compound  theory  remark  result
monolayer SnO on Pt(100)  r2SCAN+rVV10 with HSE06 band edges  this method failed a lab check: a barrier's change between two contacts, against spectra  n-type SBH 1.976 eV; p-type SBH 2.012 eV
PdCu3 on Ge(001)  r2SCAN  -  interface energy E$_{int}$ 0.50 J/m2
P-4m2 AlGaAs2(100) [zincblende (110)] on P-4m2 Ga2AsP(112) [zincblende (110)], fit 4  r2SCAN+rVV10  -  separation work 1.97 J/m2; shortest cross-interface distance d$_{min}$ 2.37 Å; interfacial dipole -0.12 eV
I4/mcm W5Si3(110) on P21/c PrCuS2(001)  r2SCAN+rVV10 with HSE06 band edges  this method failed a lab check: a barrier's change between two metals on one substrate; 4f levels left out  n-type SBH 0.68 eV; p-type SBH 1.38 eV
AlGaN$_2$(0001)–iridium ditelluride interface  r2SCAN with HSE06 band edges  this method failed its lab check  n-type SBH 1.40 eV; p-type SBH 2.78 eV
boron arsenide (001)–ZrNi$_3$ interface  r2SCAN with HSE06 band edges  this method failed its lab check  n-type SBH 1.20 eV; p-type SBH 0.56 eV
hexagonal scandium diboride (10$\bar{1}$1) with an orthorhombic AuSn$_4$(010) overlayer  r2SCAN+rVV10  -  separation work 1.74 J/m2; shortest film–substrate distance 2.34 Å; CPD 0.53 eV
aluminum nitride (000$\bar{1}$)–YIr$_2$ interface  r2SCAN with HSE06 band edges  this method failed its lab check  n-type SBH 1.99 eV; p-type SBH 3.61 eV
R3c LiTaO3(11-20) on R3c ZnSnO3(11-20)  r2SCAN+rVV10 with HSE06 band edges  -  E$_v$(LiTaO$_3$) - E$_v$(ZnSnO$_3$) -0.42 eV; E$_c$(LiTaO$_3$) - E$_c$(ZnSnO$_3$) 1.68 eV
AlGaN$_2$(0001)–iron interface  r2SCAN with HSE06 band edges  this method failed its lab check  n-type SBH 2.00 eV; p-type SBH 2.18 eV
P-3m1 Rb2PtC2(10-10) on P63mc BeO(10-10)  r2SCAN+rVV10  -  separation work 0.24 J/m2; shortest film–substrate distance 2.87 Å; interfacial dipole -0.53 eV
hexagonal YCu$_5$(0001) with a cubic lanthanum(111) overlayer  r2SCAN+rVV10  -  separation work 2.68 J/m2; shortest film–substrate distance 2.75 Å; CPD -1.23 eV
WTeS/In2Se3-oct van der Waals heterostructure  r2SCAN+rVV10 with HSE06 band edges  -  E$_c$(WTeS) - E$_c$(In$_2$Se$_3$-oct) 0.795 eV
InGaP$_2$(110)–LaPt$_5$ interface  r2SCAN with HSE06 band edges  this method failed its lab check  n-type SBH 0.89 eV; p-type SBH 0.84 eV
bismuth telluroiodide/molybdenum disulfide van der Waals heterostructure  r2SCAN+rVV10  -  interfacial binding energy (E$_b$) 13.41 meV/Å^2; interfacial distance 3.549 Å; interfacial dipole -0.066 eV
La3Sn7 on Ge(110)  r2SCAN with HSE06 band edges  this method failed its lab check  n-type SBH 0.67 eV; p-type SBH -0.01 eV
W$_3$Ti on top of silica  r2SCAN with HSE06 band edges  a learned potential made the glass; doubtful  p-type SBH 5.324 eV
interface between CuAu(101) and paratellurite-type tellurium dioxide (100)  r2SCAN+rVV10 with HSE06 band edges  -  n-type SBH 1.95 eV
bilayer TaFe2Te3  r2SCAN+rVV10  this method failed a lab check: work of separation  interfacial work of separation 0.338 J/m2
interface of MgS$_{0.4375}$Te$_{0.5625}$ with Al$_{0.875}$Ga$_{0.125}$P$_{0.0625}$Sb$_{0.9375}$, coherently strained to (110)-oriented GaSb  HSE06 + SOC  -  E$_v$(MgS$_{0.4375}$Te$_{0.5625}$) - E$_v$(Al$_{0.875}$Ga$_{0.125}$P$_{0.0625}$Sb$_{0.9375}$) -1.552 eV; calculated band gap E$_g$ of MgS$_{0.4375}$Te$_{0.5625}$ 2.817 eV; calculated band gap E$_g$ of Al$_{0.875}$Ga$_{0.125}$P$_{0.0625}$Sb$_{0.9375}$ 1.434 eV
cubic cadmium sulfide (111)A grown on cubic gallium arsenide (111)B, lattice match 3  r2SCAN+rVV10 with dielectric-dependent hybrid r2SCAN band edges  not checked against measurements  E$_v$(CdS) - E$_v$(GaAs) -2.03 eV; E$_c$(CdS) - E$_c$(GaAs) -0.78 eV
I41/amd YPO4(110) on Pbcm CaNb2O4(010)  r2SCAN+rVV10  -  separation work 0.74 J/m2; shortest film–substrate distance 2.43 Å; interfacial dipole 0.06 eV
Cmcm NiB(010) on Fm-3m Ag(100)  r2SCAN+rVV10  -  separation work 2.90 J/m2; shortest film–substrate distance 2.41 Å; CPD 0.85 eV
O-terminated diamond(110)–vanadium monoboride interface  r2SCAN  -  interface energy E$_{int}$ -1.44 J/m2